Simulation summary

| crystal | functional | remark | result |
|---|---|---|---|
| Σ3(111) grain boundary in cobalt with carbon segregated to interstitial site 1, in a 4-fold cell | LDA (VASP, mesh ang: 32) | - | segregation energy per defect 0.16 eV; boundary energy 0.0400 J/m² |
| Si(0)-Si(III)-O hop of Ga at a rough interface between (001)-oriented silicon and SiO₂ (entry 1, 2.35 Å Si-Si bond, 115° Si-O-Si angle, system charge +1) | HSE06 (VASP, on relaxed structures, arrangements: 3, test path: True) | - | migration barrier 1.28 eV |
| O₂ on 1/2 ML O/Al(111) | the mean of r2SCAN and BEEF-vdW | - | O2 dissociation barrier 0.00 eV; O2 dissociative adsorption energy -10.09 eV; work function before O2 arrives 4.18 eV |
| rhodium Σ5(310) boundary with an interstitial carbon impurity at site #1 | r2SCAN (VASP, on a learned potential's structure, cutoff ev: 450, mesh ang: 32, semicore: True) | - | segregation energy per defect -0.71 eV |
| Mo Σ3(112) with substitutional S at the expanded GB site | r2SCAN (our DFT code, on a learned potential's structure, mesh ang: 32) | - | segregation energy per defect -1.21 eV; boundary energy -0.88 J/m² |
| chemisorbed O on 1 ML Pt/Ru(0001) after dosing 3 L of O₂ at 350 K | r2SCAN (VASP) | - | adsorption energy of the last O atoms -0.43 eV; mean O adsorption energy -0.37 eV |
| oxygen adsorbed on Nb(110) after dosing 300 L O₂ at 250 K | the mean of r2SCAN and BEEF-vdW | a bulk oxide is more stable | adsorption energy of the last O atoms -3.55 eV; mean O adsorption energy -4.30 eV |
| a-Ti₀.₅₀Si₀.₅₀/Si (wide contact sample 1, dopant: B_Si, plane 3, site 1, NN: 4 Si) | r2SCAN (VASP, unrelaxed, k points: 3) | - | segregation energy from the bulk -0.94 eV; shift of the electron barrier 0.182 eV |
| O₂ on a single rhodium adlayer on the (111) face of iridium with 1/2 of a monolayer of chemisorbed oxygen | r2SCAN (VASP) | - | O2 dissociation barrier 0.05 eV; O2 dissociative adsorption energy -2.14 eV; work function before O2 arrives 6.30 eV |
| atomic oxygen on the Tc monolayer supported on Au(111) | the mean of r2SCAN and BEEF-vdW | - | O adsorption energy at 1/4 ML -4.20 eV; O adsorption energy from 1/4 to 1/2 ML -4.23 eV; O adsorption energy from 1/2 to 1 ML -3.21 eV; change in work function at 1/4 ML -0.28 eV; upright O vibration at 1/4 ML 393 cm⁻¹; energy of swapping the top two layers under oxygen 1.4 eV/atom |
| As impurity occupying Si site 11 in the amorphous Ti₀.₆₂Si₀.₃₈ contact film on Si (sample 2, neighbouring atoms: 6 Ti and 2 Si) | HSE06+SOC | - | segregation energy from the bulk -0.77 eV; shift of the electron barrier -0.05 eV |
| O₂ on the Rh(111) surface strained by -2%, with 3/8 monolayer of preadsorbed oxygen placed beside the pair | BEEF-vdW (Quantum ESPRESSO) | - | O2 dissociation barrier 0.54 eV; O2 dissociative adsorption energy -1.31 eV; work function before O2 arrives 6.37 eV |
| Ga replacing Ge in layer 1 at an amorphous Ti₀.₅₀(Si,Ge)0.50 contact to Si₀.₅Ge₀.₅ (sample 9, site 4, nearest neighbours: 3 Ti, 2 Ge, 1 Si) | HSE06+SOC | - | segregation energy from the bulk -0.78 eV; shift of the electron barrier 0.161 eV |
| phosphorus dopant replacing germanium at site 4 of atomic plane 2 (coordinated by 2 Ge and 2 Si) at the interface between Si₀.₅Ge₀.₅ and amorphous Ti₀.₃₃(Si,Ge)0.67, sample 3 | DFT (r2SCAN) | - | volume added by the dopant -3.10 Å³; energy left once the dopant is taken out 0.00062 eV; volume change left once the dopant is taken out, in size 0.0037 Å³ |
| atomic oxygen on the Cu monolayer supported on Pd(111) | the mean of r2SCAN and BEEF-vdW | - | O adsorption energy at 1/4 ML -1.81 eV; O adsorption energy from 1/4 to 1/2 ML -0.96 eV; energy of swapping the top two layers under oxygen 0.13 eV/atom |
| O adsorbed on monolayer Al on Mo(110) under +2% strain | the mean of r2SCAN and BEEF-vdW | - | O adsorption energy at 1/4 ML -4.49 eV; upright O vibration at 1/4 ML 441 cm⁻¹; energy of swapping the top two layers under oxygen 0.84 eV/atom |
| F3Si-OSiF3 | ωB97M-V (Psi4, def2-TZVPD, basis: jun-cc-pV(Q+d)Z) | - | reaction energy with an F atom -0.569 eV |
| oxygen on Mo(110), after 114 L of O2 at 400 K | r2SCAN (VASP, runs: 128) | - | adsorption energy of the last O atoms -3.38 eV; mean O adsorption energy -4.07 eV |
| a-Ti₀.₅₀Si₀.₅₀/Si (contact sample 14, dopant: Ga_Si, plane 2, site 1, NN: 4 Si) | a tunnelling model on HSE06+SOC | - | log10 of the contact resistivity in Ω cm² -8.66 |
| C atom moving along O-Si⁴⁺-O around site no. 8 (Si-O-Si bridges of 129° and 153°) at the interface between Si(110) and SiO₂ in structural model A under a strain of +4.0% | PET-MAD (a learned potential) | - | energy change in the hop -0.550 eV; migration barrier 1.79 eV |
| substitutional In on Si site 2 (1 Ti, 2 Ge and 2 Si neighbors) in plane 1 of the amorphous Ti₀.₃₃(Si,Ge)0.67/Si₀.₅Ge₀.₅ interface (sample 2) | HSE06+SOC | - | segregation energy from the bulk -0.81 eV; shift of the electron barrier -0.006 eV |
| the insertion of AlH into H3Sn-OH | CCSD(T) at the basis limit | - | insertion barrier -42.78 kJ/mol; reaction energy -274.75 kJ/mol |
| oxygen diffusion step along Si³⁺-AlH-Ge, with AlH in place of the bridging oxygen and germanium in place of Si⁴⁺, at the model A interface between (110) silicon and SiO₂ (crossing 13, Si-O-Si bond angle of 142°) | hybrid DFT (HSE06) | - | energy change in the hop 7.36 eV |
| 3-fold supercell of the copper Σ3(111) grain boundary containing an open-site vacancy and substitutional sulfur on the compressed site | LDA (CP2K, on a learned potential's structure, mesh ang: 28, transmission mesh ang: 130) | - | specific resistance 0.869 fΩ m² |
| O on Ir–Re–Ir(111) under +4% strain | r2SCAN (our DFT code, free layers: 2, k points: 12, layers: 4) | - | O adsorption energy at 1/4 ML -1.82 eV; O adsorption energy from 1/4 to 1/2 ML -1.35 eV |
| O on a monolayer Re skin over a Cu interlayer on Re(0001) | the mean of r2SCAN and BEEF-vdW | - | O adsorption energy at 1/4 ML -3.57 eV; O adsorption energy from 1/4 to 1/2 ML -3.53 eV; O adsorption energy from 1/2 to 1 ML -3.04 eV; change in work function at 1/4 ML -0.13 eV; upright O vibration at 1/4 ML 511 cm⁻¹; energy of swapping the top two layers under oxygen -0.072 eV/atom |
| As_Ge substitutional defect with 5 Ti, 1 Ge and 1 Si neighbours in the a-Ti₀.₃₃(Si,Ge)0.67 contact layer on Si₀.₅Ge₀.₅ (site 5 of sample 2) | HSE06+SOC | - | segregation energy from the bulk -1.18 eV; shift of the electron barrier -0.018 eV |
| Σ11(113) boundary of rhodium with P solute in interstice 1 | HSE06 (our DFT code, on a learned potential's structure, coarse mesh) | - | segregation energy per defect -0.8 eV; boundary energy -0.49 J/m² |
| P in a void of the film (site 3, with 1 Ti and 4 Si as neighbours) at a contact of amorphous Ti0.50Si0.50 on Si, sample 6 | DFT (r2SCAN) | - | volume added by the dopant 12.0 Å³; energy left once the dopant is taken out 0.00087 eV; volume change left once the dopant is taken out, in size 0.34 Å³ |
| atomic oxygen on the Zn monolayer supported on Os(0001) | BEEF-vdW (VASP, free layers: 2, k points: 12, layers: 4, spin orbit: False) | - | O adsorption energy at 1/4 ML -1.80 eV; upright O vibration at 1/4 ML 399 cm⁻¹ |
| P migrating along the Si⁰–Si³⁺–O path at the Si(111)/SiO₂ interface (model A, entry 30, Si–Si distance 2.39 Å, Si–O–Si angle 136°) under -3.1% strain | hybrid DFT (HSE06) | - | formation energy relative to the atom in crystalline Si 1.63 eV |
| a Σ13(320) grain boundary in Cu with O for its roomy atom and its tight atom taken out | r2SCAN (CP2K, on a learned potential's structure, mesh ang: 28, transmission mesh ang: 130) | - | specific resistance 0.706 fΩ m² |